DFT results

Task: estimate the optB88-vdW on rev-vdW-DF2 geometries result for an ordered monolayer of the phosphonic acid C12H24F3O3P (R-PO(OH)2 → RPO3H* + H*, R = 12,12,12-trifluorododecyl, H* on a surface anion) on bare GaN(10-10) (3.04 molecules per nm², 1 per cell) (remark: not checked against measurements; protons moved, so the layer isn't quite the equation's product).
Answer: reaction energy per molecule (from the uncoated surface and the gas, negative if favourable) -6.64 eV